Simulation summary

## La3Pt2Al9 (Immm)
r²SCAN results
resistivity–mean free path product along the worst axis: 36.1 ×10⁻¹⁶ Ω m²

## C₁₅H₁₄ClN₅O₄ (C2/c)
HSE results
theoretical E_gap: 3.44 eV

## UO₂(IO₃)₂ (P2₁/c)
r²SCAN results
conduction-band density-of-states effective mass: 26 m₀
effective density of states in the conduction band at room temperature: 3.4e+21 cm^-3
energy offset of the second conduction band from the first: 0.00 eV
effective mass of holes: 6.3 m₀
m*_DOS,h: 7.8 m₀
300 K effective density of valence-band states N_V: 5.5e+20 cm^-3

## PbMnO(BO₃) (Pnma)
r2SCAN+U results
C44: 72.3 GPa
C55: 40.5 GPa
C66: 29.4 GPa